| Crystal | Symmetry | System | Functional | Remark | Result |
|---|---|---|---|---|---|
| additional Al atom in porous low-k organosilicate (SiCOH) containing two CH3 groups for every three Si | - | charge +1, Fermi level at mid-gap, mean over cells' lowest sites | DD-PBE0 on r²SCAN geometries | not checked against measurements; the glass is a bond-switching model | insertion energy relative to an isolated Al atom -3.53 eV |
| an extra Al atom in amorphous SiOₓ with x = 1.75 | - | charge +2, Fermi level at mid-gap, mean over cells' lowest sites | DFT (r2SCAN) | not checked against measurements; the glass is a bond-switching model | heat of solution relative to bulk Al 4.20 eV; insertion energy relative to an isolated Al atom 0.61 eV |
| additional Ga atom in organosilicate glass (SiCOH) with a 25% fraction of CH2 bridging groups | - | charge 0, mean over cells' lowest sites | DD-PBE0 on r²SCAN geometries | not checked against measurements; the glass is a bond-switching model | insertion energy relative to an isolated Ga atom -0.15 eV |
| Si32C16O48H32 supercell representing OSG (SiCOH) with one CH2 bridge per three oxygen bridges | - | one CO molecule, at one cell's lowest site, centred 2.76 Å from the nearest atom of the undisturbed glass, closest contact O to H 2.49 Å | PBE0-D3(BJ) on r²SCAN+rVV10 geometries | not checked against measurements; the glass is a bond-switching model | ΔE_sol (free gas → dissolved state, negative if exothermic) -0.32 eV |
| orthorhombic titanium disilicide | Fddd | Ta_Ti, rich limits set by the pure elements or spontaneous vacancies, ignoring other compounds | optB86b-vdW on r²SCAN geometries | not checked against measurements | heat of solution of bulk tantalum at the Ti-rich limit 0.19 eV; heat of solution of bulk tantalum at the Si-rich limit -1.46 eV |
| amorphous silicon oxycarbide with 9% C and no H (modelled as Si42C10O64) | - | one H2 molecule, at one cell's lowest site, centred 3 Å from the nearest atom of the undisturbed glass, closest contacts H to O 2.71 Å and H to O 2.80 Å | r²SCAN on r²SCAN+rVV10 geometries | not checked against measurements; the glass is a bond-switching model | ΔE_sol (free gas → dissolved state, negative if exothermic) -0.04 eV |
| hexagonal tantalum(III) nitride | P-62m | O_i, most stable site, O next to 4 Ta and 6 N, O taken from H2O with release of H2 | PBEsol on rescaled r²SCAN geometries | not checked against measurements | solution energy E_sol excluding zero-point energy 0.43 eV; solution energy including r2SCAN zero-point energy 0.26 eV |
| an extra Cu atom in amorphous WN | - | relaxed from the largest voids, mean over sites | DFT (r2SCAN) | not checked against measurements; a learned potential made the glass | heat of solution relative to bulk Cu 0.90 eV |